Formula, Space group, Theory, Calculated E_gap [eV]
NbCoBC, P4/nmm, PBE, 0.00
SrHfBiN, P4/nmm, HSE06, 0.00
CsAgPdBr6, F-43m, r2SCAN+rVV10, 0.00
Tl2MnPdF6, Fm-3m, r2SCAN+U, 1.32